Computed values

r²SCAN predicts that a Zn atom (bonded to 5 O; 2.76 Å from the defect) at interstitial H (charge -1; as a hydroxyl; nearest metals Ga at 2.4 Å, Ga at 2.5 Å, Zn at 2.8 Å, Ga at 2.9 Å and Ga at 3.1 Å) in glassy InGaZnO₄ (remark: not checked against measurements; a learned potential made the glass; metals trap two of the electrons, and in HSE06 such forms are almost never as stable as charge +1; without the cell's charged background, about 0.2 eV higher per unit of positive charge; with the core hole its sign may differ) has an initial-state ΔBE(Zn 1s) vs. the Zn mean in the defect-free film of 0.01 eV and a Zn 1s binding energy shift in the initial-state approximation, relative to the same atom without the defect of -0.01 eV.